Computed values

rev-vdW-DF2 predicts that the reaction Rh(acac)(cod)* → Rh(cod)* + acac* on Rh(211) precovered with 11.2 B per nm² (1.78 nm² cell, acac: acetylacetonate, cod: 1,5-cyclooctadiene) has a Rh-O bond length in the transition state (breaking bond) of 2.47 Å, a ν‡ (magnitude of the imaginary frequency, fixed slab) of 25 cm⁻¹, a net atomic Bader charges summed over the adsorbate in the transition state of -0.79 e and a zero-point vibrational energy correction to the forward reaction barrier of -0.03 eV.